RPBE on r2SCAN+rVV10 geometries gives a shorted capacitor of polar (Pca21) HfO2 (001) between LaO-ended LaNiO3(001) electrodes (8 cation planes thick, cubic perovskite LaNiO3 strained to fit the film, abrupt single-domain model, polarization counted from cubic fluorite) (remark: the same calculation in r2SCAN+rVV10 missed its lab check; the electrode is strained by up to 6.6%; an electrode reconstructed; includes any change in the interface's bonding) a change in the electron barrier on polarization switching (pointing away from the electrode minus toward it) of 0.32 eV. PBEsol on r2SCAN+rVV10 geometries gives a shorted MIM capacitor with a wurtzite Al0.67Sc0.33N(0001) dielectric and Mo(110) electrodes (8 cation planes thick, ordered alloy with zigzag chains of the rarer cation, bcc Mo strained to fit the film, single domain, with 1/3 O added for each outermost cation at its top interface, at the top electrode) (remark: the same calculation in r2SCAN+rVV10 missed its lab check; an interface reacted; includes any change in the interface's bonding) a change in the electron barrier on polarization switching (pointing away from the electrode minus toward it) of 0.14 eV. LDA on r2SCAN+rVV10 geometries gives an MFM capacitor at V = 0 (film: Pca21 Hf0.5Zr0.5O2 (001), both electrodes: W (110)) (8 cation planes thick, ordered alloy, bcc W strained to fit the film, single domain, polarization counted from cubic fluorite, with Sn in place of all the outermost cations at its top interface, at the top electrode) (remark: the same calculation in r2SCAN+rVV10 missed its lab check; an interface reacted; includes any change in the interface's bonding) a change in the electron barrier on polarization switching (pointing away from the electrode minus toward it) of -0.10 eV. LDA on r2SCAN+rVV10 geometries gives a slab of Pca2_1 Hf0.5Zr0.5O2(001) in contact on both sides with the Si face of short-circuited CoSi2(001) electrodes (8 cation planes thick, ordered alloy, fluorite-type CoSi2 strained to fit the film, abrupt single-domain model, polarization counted from cubic fluorite, with 1/2 O added for each outermost cation at its top interface, at the top electrode) (remark: the same calculation in r2SCAN+rVV10 missed its lab check; the electrode is strained by up to 5.1%; includes any change in the interface's bonding) a change in the electron barrier on polarization switching (pointing away from the electrode minus toward it) of 1.30 eV. r2SCAN+rVV10 predicts that a shorted capacitor of polar (Pca21) ZrO2 (001) between W(110) electrodes (8 cation planes thick, bcc W strained to fit the film, abrupt single-domain model, polarization counted from cubic fluorite, with 1/2 O removed and 1/2 N added for each outermost cation at its top interface, at the top electrode) (remark: this method missed its lab check; includes any change in the interface's bonding) has a change in the electron barrier on polarization switching (pointing away from the electrode minus toward it) of 0.12 eV and an effective screening length of 0.009 Å. RPBE on r2SCAN+rVV10 geometries gives a shorted capacitor of wurtzite ZnO (0001) between Hf(0001) electrodes (8 cation planes thick, hcp Hf strained to fit the film, single domain) (remark: the same calculation in r2SCAN+rVV10 missed its lab check; an interface reacted; sensitive to the k-mesh; a band edge is near the Fermi level in r2SCAN+rVV10, so carriers may spill into the film; includes any change in the interface's bonding) a change in the electron barrier on polarization switching (pointing away from the electrode minus toward it) of -0.20 eV. r2SCAN+rVV10 gives an MFM capacitor at V = 0 (film: Pca21 Hf0.5Zr0.5O2 (001), both electrodes: TiN (111) with Ti termination) (8 cation planes thick, ordered alloy, rock-salt TiN strained to fit the film, abrupt single-domain model, polarization counted from cubic fluorite, with 1/2 O removed for each outermost cation at its top interface, at the top electrode) (remark: this method missed its lab check; includes any change in the interface's bonding) a change in the electron barrier on polarization switching (pointing away from the electrode minus toward it) of 0.65 eV and an effective screening length of 0.061 Å. RPBE on r2SCAN+rVV10 geometries predicts that (0001)-oriented wurtzite-type Zn0.67Mg0.33O between Hf(0001) electrodes at zero bias (monodomain ordered-alloy slab of 8 cation planes, minority cations forming zigzag chains, hcp Hf strained to be commensurate with the slab) (remark: the same calculation in r2SCAN+rVV10 missed its lab check; an interface reacted; a band edge is near the Fermi level in r2SCAN+rVV10, so carriers may spill into the film; includes any change in the interface's bonding) has a change in the electron barrier on polarization switching (pointing away from the electrode minus toward it) of -0.15 eV.